Compound, Space group, Method, Result
In₂Ti₂O₇, "C2/m, no. 12", r²SCAN, rms displacement along one axis at 0 K (In) 0.034 Å; rms displacement along one axis at 0 K (Ti) 0.038 Å; rms displacement along one axis at 0 K (O) 0.061 Å
KPaAs₂, "R3̄m, no. 166", r²SCAN+rVV10, rms displacement along one axis at 0 K (K) 0.062 Å; rms displacement along one axis at 0 K (Pa) 0.030 Å; rms displacement along one axis at 0 K (As) 0.043 Å